{"compound": "TlAuS₂", "space_group": "P4/mbm, #127", "method": "r2SCAN", "net magnetic moment [μB/atom]": 0.0}
{"compound": "K₂S₂O₇ (potassium pyrosulfate)", "space_group": "C2/c, #15", "method": "r2SCAN", "net magnetic moment [μB/atom]": 0.0}
{"compound": "Mg₂SeS", "space_group": "R3m, #160", "method": "r2SCAN", "net magnetic moment [μB/atom]": 0.0}
{"compound": "Cu₂Te₃", "space_group": "C2/m, #12", "method": "rev-vdW-DF2", "net magnetic moment [μB/atom]": 0.0}
{"compound": "Sr₅Cr₃F₁₉", "space_group": "P1, #1", "method": "r2SCAN", "remark": "the magnetic order is undecided", "net magnetic moment [μB/atom]": 0.3}
{"compound": "CrTcOF₅·4H₂O", "space_group": "P2₁, #4", "method": "r2SCAN+U+rVV10", "net magnetic moment [μB/atom]": 0.0}
{"compound": "O3-LiMoO₂", "method": "r2SCAN+rVV10", "net magnetic moment [μB/atom]": 0.0}
{"compound": "SnBi₄Po₇", "space_group": "P-3m1, #164", "method": "r2SCAN+rVV10", "net magnetic moment [μB/atom]": 0.0}
{"compound": "MgCu2-type ZrZn₂", "method": "r2SCAN", "net magnetic moment [μB/atom]": 0.4, "expt.": "saturation moment per atom = 0.0567 μB"}
{"compound": "Cs₂PaF₇", "space_group": "C2/c, #15", "method": "r2SCAN", "net magnetic moment [μB/atom]": 0.0}
{"compound": "SbB₃O₆", "space_group": "C2, #5", "method": "r2SCAN+rVV10", "net magnetic moment [μB/atom]": 0.0}
{"compound": "Mg3Al2Se6", "space_group": "R3", "method": "r2SCAN", "net magnetic moment [μB/atom]": 0.0}
{"compound": "Ag₆SiF₁₂", "space_group": "P-1, #2", "method": "r2SCAN", "net magnetic moment [μB/atom]": 0.0}
{"compound": "CaLuCuS₃", "space_group": "Cmcm, #63", "method": "HSE06", "net magnetic moment [μB/atom]": 0.0}
{"compound": "La₃Cu₃Bi₄", "space_group": "I-43d, #220", "method": "r2SCAN", "net magnetic moment [μB/atom]": 0.0}
{"compound": "LaZn₃Ga", "space_group": "I4mm, #107", "method": "r2SCAN", "net magnetic moment [μB/atom]": 0.0}